Q: What does r2SCAN+rVV10 give for the reaction Si-Si + HCl → Si-Cl + H-Si of one molecule with one Si-Si bond in hydrogenated amorphous Si network (H₁₂Si₁₀₈) in which 10% of the atoms are H (at one 2.29 Å bond picked for a low transition state, with the attacked Si bonded to 4 Si, and the leaving Si to 4 Si at angles of 62°, 111° and 138° to the bond, in the product) (remark: a learned potential made the glass; other bonds change too; the attacked bond doesn't fully break)?
A: The net atomic charge on the attacked Si (Bader) is 0.75 e, the Bader effective charge of the departing Si atom is 0.04 e, the QTAIM charge of the molecule's Cl atom is -0.74 e and the Bader charge on the transferred H atom is -0.74 e.

Task: estimate the HSE06 ΔSCF on r2SCAN+rVV10 geometries result for a Cl atom (in Cl2H3N2Si; bonded to Si; one of 2 alike) of the adsorbed product of the step N-SiCl3* + N2H4 → N-SiCl2(NHNH2)* + HCl (earlier: SiCl4 binds at N-H and loses Cl as HCl) on β-Si3N4(0001) with 6.0 NH2 and 6.0 NH per nm² (coverage 0.67 per nm²) (remark: its lab check passed, but had no case like this; the product may have lower forms).
Answer: EB(Cl 2p3/2) (adsorbate-free surface E_vac = 0, calibrated to one experimental line) 204.21 eV

Task: estimate the r2SCAN+rVV10 result for an antipolar Pbca HfO₂ (010) slab in vacuum (6 cation layers) (indices for (a, b, c) = (10.0, 5.2, 5.0) Å, 2 HF(ads) per 50 Å² on each side) (remark: not checked against measurements).
Answer: avg. bond length of surface F (CN = 2) 2.13 Å, mean QTAIM charge of surface F with 2 nearest-neighbour cations -0.76 e, avg. bond length of surface O (CN = 2) 1.98 Å, mean QTAIM charge of surface O with 2 nearest-neighbour cations -1.26 e, avg. bond length of surface O (CN = 3) 2.10 Å and mean QTAIM charge of surface O with 3 nearest-neighbour cations -1.33 e

Task: estimate the HSE06 hybrid DFT result for the complex formed by Al substituting for Ti and Ga substituting for Ti (Al_Ti–Ga_Ti) in rutile titanium(IV) oxide (charge -1, spin 1/2, about C1 symmetry, nucleus: Al with 6 O at 1.86 to 1.96 Å, part of the defect, 1.96 Å from the atom with the most spin) (remark: this charge is never the stable one; the isotropic part lacks core polarization).
Answer: principal ²⁷Al hyperfine coupling of smallest magnitude -16.4 MHz, principal ²⁷Al hyperfine coupling of second-largest magnitude -19.5 MHz and largest-magnitude principal component of A(²⁷Al) -19.7 MHz

Task: estimate the rev-vdW-DF2//r2SCAN+rVV10 result for the reaction Sr(HCOO)2* → Sr vacancy + Sr(HCOO)2(g) at a top Sr atom (originally bonded to 7 F) on SrF₂ (111) surface (1.29 nm² supercell) (remark: not checked against measurements).
Answer: energy to desorb the etch product 5.16 eV

Q: What does r2SCAN meta-GGA give for Al on Si's site next to Cl on C's site in 4H-SiC [P63mc] (4H polytype, charge -2, on the C site with 4 Si at 1.88 to 1.90 Å and the Si site with 4 C at 1.88 to 1.89 Å) (remark: such values missed their lab check)?
A: The carbon 1s initial-state chemical shift in binding energy, referenced to the perfect lattice and averaged over the 2 atoms in the lower-valued of 2 distinct sets lying 2.4 Å from the centre of the defect is -1.05 eV, the initial-state chemical shift of the carbon 1s binding energy, referenced to the perfect lattice, for the atom with the higher value of 2 distinct kinds lying 2.4 Å from the centre of the defect is -0.99 eV, the C 1s binding energy shift from the defect-free crystal in the initial-state approximation, for one atom 3.8 Å from the defect centre (lower value of 2 site types at this distance) is -0.68 eV, the initial-state chemical shift of the carbon 1s binding energy, referenced to the perfect lattice, for the atom with the higher value of 2 distinct kinds lying 3.8 Å from the centre of the defect is -0.61 eV, the C 1s binding energy shift from the defect-free crystal in the initial-state approximation, for one atom 4.0 Å from the defect centre (lower value of 2 site types at this distance) is -0.59 eV and the initial-state chemical shift of the carbon 1s binding energy, referenced to the perfect lattice, for the atom with the higher value of 2 distinct kinds lying 4.0 Å from the centre of the defect is -0.21 eV.

Q: What does ωB97M-V/SMD//B3LYP-D4 with 12 explicit outer waters and a learned potential's vibrations give for the aqueous conversion of [Ti(NH2OH)(H2O)5]³⁺ (octahedral, doublet, ligand bound by 1 O on N, protonated at amine N) to [Ti(NH2OH)(H2O)6]³⁺ (pentagonal bipyramidal, doublet, ligand bound by 1 O on N, protonated at amine N) (balanced by liquid water; ligand, in any protonation state: hydroxylamine) (remark: not checked against measurements; unsure by about 10 kJ/mol)?
A: The ΔG° at 25 °C is 14.0 kJ/mol.

Task: estimate the HSE06 ΔSCF on r2SCAN geometries result for the complex formed by C substituting for O and Zn substituting for Ga (C_O–Zn_Ga) in monoclinic gallium sesquioxide (charge +3, on the O site with 3 Ga at 1.84 to 1.94 Å and the Ga site with 4 O at 1.84 to 1.87 Å, atom: Zn with 3 O at 1.89 to 2.33 Å and 2 Ga at 2.44 to 2.58 Å, part of the defect) (remark: such values missed their lab check, which had only other elements).
Answer: Zn 2p binding energy minus that of zinc substituting for gallium in charge state -1 2.66 eV

Task: estimate the PBEsol ΔSCF on r2SCAN+rVV10 geometries result for a Si atom (in H8NSi3; bonded to 2 H and N, and to Cl of the surface) of reacted trisilylamine (split into ClH8NSi3 (with Cl from the slab, with no bond to the surface) and H (on Ge)) on chlorine-passivated Si₀.₅Ge₀.₅(100)-2×1 surface (one Cl on each dimer atom) (at a coverage of 0.82/nm²) (remark: its lab check passed, but had no case like this; one random arrangement of the alloy; other products may be lower).
Answer: EB(Si 2p3/2) (adsorbate-free surface E_vac = 0, calibrated to one experimental line) 107.04 eV and Si 2p3/2 chemical shift referenced to the substrate's own Si 2p3/2 line 1.67 eV

Q: What does DFT-LDA give for polar Pca2₁ ZrO₂ containing Be on 3.12% of cation sites together with compensating O-site vacancies on 1.56% of O sites (biaxially strained (-2%) (111) film, single Zr₃₁BeO₆₃ SQS, coherent polarization reversal, O-crossing path through Pbcm (cation planes traversed)) (remark: the same calculation in r2SCAN+rVV10 missed its lab check; real films switch at far lower fields)?
A: The Ec (intrinsic, max. path slope, forward) is 19.0 MV/cm and the intrinsic coercive field from the maximum slope of the switching path, backward is 11.3 MV/cm.

Task: estimate the PBE0-D3(BJ)/SMD//B3LYP-D4 result for H₃PO₄-assisted hydrolysis of the Si–O bond in the SiO₂ cluster model Si(OSiH₃)₂Cl-OSiH₃ in aqueous solution (plus 3 explicit H2O, etchant conc. 1 M, proceeding associatively) (remark: this method missed its lab check; a structure keeps a stray imaginary mode).
Answer: Gibbs free energy of activation ΔG‡ at 25 °C for the greatest climb from the reactants or any previously reached minimum 65.9 kJ/mol and lg(k/s⁻¹) per bond from Eyring theory at 25 °C and c(etchant) = 1 mol/L 1.2

Q: What does LAK ΔSCF on r2SCAN geometries give for an O atom (neighbours Zn at 1.83 Å (which has 3 O), Zn at 1.95 Å (5 O), Zn at 1.97 Å (4 O); 2.78 Å from the defect) at interstitial H (charge -1; as H on metal; nearest metals In at 1.8 Å, In at 2.7 Å, Zn at 2.8 Å, Zn at 2.9 Å and Zn at 3.5 Å) in amorphous In-Ga-Zn-O (In:Ga:Zn = 2:1:1) (remark: not checked against measurements; a learned potential made the glass; usually not the lowest form at this charge; without the cell's charged background, about 0.2 eV higher per unit of positive charge)?
A: The O 1s chemical shift in binding energy, referenced to the average of all O sites in the defect-free film is -0.68 eV.

Q: What does HSE06-D3(BJ)//r2SCAN+rVV10 give for the reaction NH2* + H2S → SH* + NH3 (surface group's replacement) on amorphous Si2N2O with 1.7 NH2, 3.4 OH and 3.4 NH per nm² (1.18 nm² cell) (remark: not checked against measurements; its edge-sharing tetrahedra may be unusually reactive; one patch of a glass that a learned potential made; the by-product is still bonded)?
A: The reaction energy from isolated reactants to adsorbed products (before desorption) is -0.16 eV and the volatile by-product desorption energy is 0.08 eV.

Task: estimate the HSE06 hybrid DFT result for Ca substituting for In (Ca_In) in bixbyite diindium trioxide (on In bonded to 6 O at 2.18 Å on average, magnetization 2 μB per cell at charge +1 and 1 μB per cell at charge 0) (remark: the same atoms are lower as another defect).
Answer: mass-weighted structural difference ΔQ = (Σ mi ΔR_i²)^½ between charge states +1 and 0 3.12 amu^½ Å and largest shift in atomic position between the relaxed +1 and 0 charge states 0.24 Å

Q: What does r2SCAN meta-GGA give for Ga at the Cu(111)/α-quartz SiO₂(0001) coincidence interface with O-terminated SiO₂ (one solute atom per 0.66 nm², with SiO₂ strained 2.8% and 2.8% to fit a 4:1 surface-cell match at 0° rotation) (remark: not checked against measurements; an idealized interface, with no sites tried inside the SiO2; the conductor would break within itself first; the bare oxygen-rich face may have a lower form)?
A: The free-surface segregation energy of a substitutional solute in copper, segregated to the Cu fracture surface (negative if bound) is -0.55 eV.

Task: estimate the r2SCAN+rVV10 result for polar Pca2₁ HfO₂ containing Sc on 6.25% of cation sites together with compensating O-site vacancies on 1.56% of O sites ((111) film, +3% biaxial strain, Hf₃₀Sc₂O₆₃ SQS cell, homogeneous polarization switching with polar and spacer layers interchanged) (remark: this method missed its lab check; real films switch at far lower fields).
Answer: Ec (intrinsic, max. path slope, forward) 12.1 MV/cm and intrinsic coercive field from the maximum slope of the switching path, backward 12.3 MV/cm